First-principles data

Within GFN1-xTB (tight binding), CuAgCl2 (space group P3m1) (+1.2% biaxial strain parallel to (0001)) is found to have a volume of 24.0 Å³/atom.
Within PBEsol, CrNaO2 (space group C2/m) (-1.5% biaxial strain parallel to (001)) is found to have a volume of 9.8 Å³/atom.